With HSE06 ΔSCF on r2SCAN+rVV10 geometries, we obtain for an F atom (bonded to C; one of 5 alike) of intact adsorbed hexafluoroacetylacetone (enol) on amorphous HfO$_{2}$ surface at a coverage of 6.7 OH per nm² (coverage = 0.84/nm2) (remark: its lab check passed, but had no case like this; one small patch, and a learned potential made the glass; at best metastable, as a reacted form is lower; a bond of the surface opens) a core-level F 1s binding energy (from the vacuum level of the adsorbate-free surface, calibrated to one measured line) of 693.03 eV.

Calculations on gaseous Nb(OEt)5 with PBE0-D3(BJ) yield a dipole moment of 1.21 D, a HOMO energy of -7.56 eV, a calculated HOMO-LUMO gap of 6.63 eV, a zero-point energy of 923.7 kJ/mol, a standard entropy at 298 K of 681 J/(mol K) and a harmonic wavenumber of the strongest infrared band of 1165 cm-1.

With r2SCAN ΔSCF on HSE06 geometries, we obtain for an As atom (bonded to 1 Al at 2.45 Å and 3 Ga at 2.46 Å; 7.8 Å into the Al0.25Ga0.75As from the interface) in a stack of fully strained Al$_{0.25}$Ga$_{0.75}$As epilayer on GaAs(001) (remark: atoms' shifts narrowly missed their lab check; one small model of the interface; the alloy is an ordered stand-in; includes this model's interface dipole) a core-level As 3d binding-energy shift (relative to the mean line inside the GaAs) of -0.03 eV.

With PBEsol (partly with r2SCAN force constants) + T-matrix and Boltzmann transport, we obtain for V_Ga in zinc-blende gallium arsenide (F-43m) (1E20 defects/cc, defect charge -3, free-carrier scattering off) (remark: the same calculation in r2SCAN missed its lab check on dopants that give free carriers; the defect's scattering is probably a little low; the change in the bonds probably reaches beyond the atoms calculated; from a small supercell, whose images affect the defect strongly; a lower structure may have been missed; this charge state may not be the stable one) a lattice thermal conductivity at 200 K of 20.7 W/(m K), a lattice thermal conductivity at 400 K of 12.7 W/(m K) and a lattice thermal conductivity at 600 K of 9.30 W/(m K).

Calculations on Cl on S's site near the interface of amorphous HfO2 on monolayer MoS2 (1.3 Å into the monolayer MoS2 from interface 1) with r2SCAN+rVV10 (remark: one site in one model; includes a wider rearrangement of the stack; a broken-symmetry spin state; its depth differs with its charge; the same calculation in HSE06 missed its lab check) yield a transition level above valence band of monolayer MoS2 (+1/-2) of 1.43 eV and a transition level above valence band of monolayer MoS2 (0/-2) of 1.42 eV.

With r²SCAN, we obtain for H interstitial defect in a low-density amorphous InGaZnO$_{4}$ network (5.24 g cm⁻³) (q = -1, d(H–Ga) = 1.53 Å, d$_{min}$(H···O) = 2.56 Å) (remark: a learned potential made the glass; this method's wavenumbers just missed their lab check) a highest harmonic wavenumber of H of 2001 cm-1 and a Bader charge of H of -0.33 e.

Calculations on the dissociation of adsorbed C$_{2}$H$_{2}$ into adsorbed CHC and H on Co(0001) with rev-vdW-DF2 yield a C-H distance in the transition state (breaking bond) of 1.68 Å, a magnitude of the transition state's imaginary frequency (rigid slab) of 819 cm-1, a net Bader charge on the adsorbate in the transition state of -0.79 e and a zero-point correction to the forward barrier of -0.15 eV.

With GGA-PBEsol, we obtain for Ce-alloyed polar Pca2₁ ZrO$_{2}$ with Ce on 6.25% of cation sites (biaxially strained (0%) (001) film, one Zr$_{30}$Ce$_{2}$O$_{64}$ special quasi-random supercell, monodomain state, direction 1 the long axis and direction 3 the polar axis, with P measured from fluorite) (remark: not checked against measurements) a piezoelectric constant d33,f of a clamped film (along its normal) of -4.64 pm/V.

Calculations on the reaction Ru(C2H5)Cp(CO)2* + O* → Ru(C2H4)Cp(CO)2* + OH* on Ru(0001) precovered with 7.5 O per nm² (surface cell area 1.59 nm²) with RPBE//rev-vdW-DF2 (remark: the clean surface's cell may differ in width) yield an energy of the transition state less that on the clean surface, both relative to the gas of 1.76 eV.

Calculations on the gas-phase ion-pair formation e⁻ + Mo(MeCp)(CO)(NO) → Mo(MeCp)(NO)⁻ + CO⁺ + e⁻ with PBE0-D3(BJ)//ωB97X-D3(BJ) (remark: not checked against measurements; the double hybrid and the other functionals disagree) yield a thermochemical threshold energy at 0 K of 14.94 eV.

With optB88-vdW//r2SCAN+rVV10, we obtain for the reaction N-H* + SiPh(OMe)3 → N-SiPh(OMe)2* + MeOH (SiPh(OMe)3 = trimethoxy(phenyl)silane) on amorphous Si3N4 with 4.3 NH2 and 4.3 NH per nm² (1.16 nm² cell) (remark: r2SCAN+rVV10 missed its lab check on barriers; its edge-sharing tetrahedra may be unusually reactive; one patch of a glass that a learned potential made; the adsorbed and transition states count from slightly different forms of the surface; the slab has a lower form) an activation barrier (from the adsorbed state) of 1.38 eV.

Calculations on the gas-phase ion-pair formation e⁻ + GaMe(OMe) → GaMe⁺ + OCH3⁻ + e⁻ with r2SCAN-D4//ωB97X-D3(BJ) (remark: not checked against measurements) yield a thermochemical threshold energy at 0 K of 8.69 eV.

Calculations on the gas-phase reaction TaF4(SMe) → TaF4 + SMe with PBE0-D3(BJ) (remark: not checked against measurements) yield a bond dissociation enthalpy at 298 K of 308.4 kJ/mol and a reaction entropy at 298 K and 1 bar of 165 J/(mol K).

With HSE06-D3(BJ)//r2SCAN+rVV10, we obtain for a neutral Ca atom on Ga's site in clean GaN(0001)-2×2 with Ga adatoms (1.05 nm² cell) (remark: r2SCAN+rVV10 missed its lab check; includes a rearrangement of the surface; the dopant has lost some of that site's bonds; the polar slab has an unscreened field) a segregation energy from the fifth atomic layer to an adatom's place (negative if favourable) of -0.08 eV.

Calculations on the reaction [C2H5O]* + MoO2Cl2 → Cl* + [C2H5O]MoO2Cl at a full inhibitor layer of ethanol (bound by EtOH → C2H5O* + ½ H2; 4.7 per nm²) on bare Cu(111) slab (1.48 nm² supercell) with r2SCAN+rVV10 yield a Bader charge of the reacting Cu atom at the transition state of 0.14 e, a Bader charge of the reacting O atom at the transition state of -1.15 e, a Bader charge of the reacting Mo atom at the transition state of 2.22 e and a Bader charge of the reacting Cl atom at the transition state of -0.57 e.

With r2SCAN-D4//ωB97X-D3(BJ), we obtain for the gas-phase dissociative ionization e⁻ + Rh(cod) → Rh + cod⁺ + 2 e⁻ (cod: 1,5-cyclooctadiene) (remark: not checked against measurements; a ground state's spin is unsure; an atom's spin-orbit lowering may be too small) a thermochemical threshold energy at 0 K of 11.39 eV.

With optB88-vdW//r2SCAN+rVV10, we obtain for a full inhibitor layer of dichlorodimethylsilane (bound by SiMe2Cl2 → SiC2H6Cl* + Cl*) on bare TiN(100) (1.78 nm² cell, 1.7 molecules per nm²) (remark: r2SCAN+rVV10 missed its lab check on layers' densities and losses; its electronic state is in doubt) a mean reaction energy per molecule of -1.61 eV and a reaction energy of putting back the most weakly held molecule of -1.61 eV.

With r2SCAN on r2SCAN+rVV10 geometries, we obtain for a W atom (in F4HOW; bonded to O and 4 F, and to O of the surface) of the adsorbed product of the step O-WF5* + H2O → O-WF4(OH)* + HF (earlier: WF6 binds at O-H and loses F as HF) on hydroxylated α-cristobalite SiO$_{2}$(101) (single silanols, 4.9 OH/nm²) (coverage = 0.61/nm2) (remark: the product may have lower forms) a Bader charge of W (ground state) of 3.34 e.

Calculations on a single layer of SnS-type GeS (armchair-direction strain of +4%, laterally clamped, geometry optimization from a polar state) with DFT-LDA (remark: not checked against measurements) yield a valence band maximum relative to the vacuum above of -4.952 eV and a conduction band minimum relative to the vacuum above of -3.603 eV.

Calculations on Ruddlesden-Popper Ca2ZrO4 ((001) film at 0% biaxial strain, space group Pbca, the ideal Ruddlesden-Popper cell's axes a ≤ b, single domain at 0 K and fixed strain) with r2SCAN+rVV10 with PBEsol's Born charges and ε∞ (remark: not checked against measurements) yield a mean static permittivity of 20.6, a static permittivity normal to the film of 14.7, a static permittivity along a of 23.6, a static permittivity along b of 23.6 and a static permittivity along c of 14.7.

With r2SCAN+rVV10, we obtain for fluorinated MgO(111), with 13.1 bridging F per nm², after replacing 3.3 O per nm² by 2 F each (0.92 nm² cell) (remark: a rebuilt layer, which a real surface needn't reach) a shift of the vacuum level from the unmodified surface (against the potential deep in the slab) of -0.17 eV.

Calculations on the point defect Si$_{Al}$ in alpha-alumina (R-3c) (BTE-RTA, T = 300 K, q = -1, n$_{def}$ = 1e20 cm⁻³, carrier-phonon scattering not included) with PBEsol (partly with r2SCAN force constants) + T-matrix and Boltzmann transport (remark: the same calculation in r2SCAN missed its lab check on dopants that give free carriers; the defect's scattering is probably a little low; rough, as a distortion around the defect is nearly unstable) yield a phonon frequency (below which 50% of the heat is carried) of 5.2 THz and a phonon mean free path (below which 50% of the heat is carried) of 25 nm.

With r²SCAN, we obtain for an O atom (bonded to 4 Zn; 3.96 Å from the defect) at an O vacancy (charge 0; the missing O was bonded to 1 In and 3 Zn; nearest metals Zn at 1.6 Å, Zn at 1.8 Å, In at 1.9 Å, Zn at 3.1 Å and Zn at 3.2 Å) in amorphous In-Zn oxide (In:Zn = 1:3) (remark: such values missed their lab check; a learned potential made the glass; it may ionize in a larger cell) a quadrupole coupling C_Q of ¹⁷O of 2.09 MHz and a field-gradient asymmetry η of 0.49.

With PBE0-D3(BJ)//ωB97X-D3(BJ), we obtain for the homogeneous gas reaction in which VOCl$_{3}$ and AlH$_{3}$ swap ligands to yield VH(O)Cl$_{2}$ and AlH$_{2}$Cl (remark: not checked against measurements) a reaction enthalpy at 298 K of -27.4 kJ/mol.

With HSE06 on r2SCAN+rVV10 geometries, we obtain for polar orthorhombic (Pca21) Hf0.5Zr0.5O2 with Ti on 6.25% of the cation sites ((001) film at -1% biaxial strain, one quasi-random Hf15Zr15Ti2O64 cell, uniform polarization reversal with the polar and spacer layers swapping roles) (remark: not checked against measurements) a switching barrier of 59.1 meV per formula unit.

With PBEsol on r2SCAN+rVV10 geometries, we obtain for Y_Hf–V_O complex at the 180° (110) domain wall in orthorhombic Pca2_1 HfO$_{2}$ (with the tetragonal pattern reversed and the polar layers in register, charge +1, defect at (0, 0, 0) and (0.25, -0.25, 0.25) of the non-polar parent's cell, 3-fold O site, one defect per 73 Å² of wall) (remark: not checked against measurements; uncorrected for its images' field, which can attract the wall) a binding energy to the wall (positive if they attract) of 1.001 eV and a size of its energy difference between the two domains of 0.001 eV.

With r²SCAN, we obtain for an O atom (of a hydroxyl; neighbours In at 2.17 Å (which has 5 O), In at 2.32 Å (6 O), In at 2.34 Å (6 O); H at 0.974 Å; 0.97 Å from the defect) at interstitial H (charge +1; as a hydroxyl; nearest metals Zn at 2.4 Å, In at 2.4 Å, In at 2.7 Å, In at 2.8 Å and In at 3.0 Å) in a-InGaZnO (In:Ga:Zn = 4:2:3) (remark: not checked against measurements; a learned potential made the glass; without the cell's charged background, about 0.2 eV higher per unit of positive charge; with the core hole its sign may differ) an initial-state O 1s binding-energy shift (relative to its element's mean in the defect-free film) of 0.54 eV and an initial-state O 1s binding-energy shift (relative to the same atom without the defect) of 1.25 eV.

With r2SCAN+rVV10, we obtain for a vacuum-separated ZrO$_{2}$ (112) slab containing 8 cation planes and constructed from the tetragonal structure (space group P42/nmc) (orientation given for a 3.6 × 3.6 × 5.2 Å bulk cell, each surface carrying 3 adsorbed HF per 37 Å²) (remark: not checked against measurements; it may have no barrier to the lower form; sensitive to the arrangement of H; only metastable; the k-mesh can miss a band edge) an electron affinity (from the bulk band edge, mean of both faces) of 3.41 eV.

Calculations on CHCHCHC_ads → CHCHCC_ads + H_ads on silicon-terminated CoSi$_{2}$(111) with RPBE//rev-vdW-DF2 yield an activation barrier from the adsorbed reactant of 1.57 eV.

Calculations on P42/nmc Hf$_{0.5}$Zr$_{0.5}$O$_{2}$ containing 3.12 cation% Al, 3.12 cation% Ga and compensating vacancies on 1.56% of O sites (stress-free, Hf$_{15}$Zr$_{15}$AlGaO$_{63}$ SQS supercell, one configuration) with r²SCAN (remark: the same calculation in r2SCAN+rVV10 missed its lab check; the tetragonal cell is distorted, and is tetragonal only on average; the cell is held, and may deform if free; linear only in small fields) yield a mean static permittivity (at fixed strain) of 41.7, a lowest principal static permittivity (at fixed strain) of 19.2, a middle principal static permittivity (at fixed strain) of 44.9 and a highest principal static permittivity (at fixed strain) of 61.2.

Calculations on the gas-phase dissociative electron attachment e⁻ + Ru(dmae)2 → Ru(dmae)⁻ + dmae (dmae: 2-dimethylaminoethoxo) with PBE0-D3(BJ)//ωB97X-D3(BJ) (remark: not checked against measurements; a ground state's spin is unsure) yield a thermochemical threshold energy at 0 K of 4.43 eV.

Calculations on an isolated system of one neutral palladium atom and one neutral tantalum atom (most stable electronic state found, E = 0 for the dissociated atoms) with scalar-relativistic Hartree-Fock (remark: not checked against measurements) yield an interaction energy (0.9 Å apart) of 386.5 eV and an interaction energy (1 Å apart) of 232.8 eV.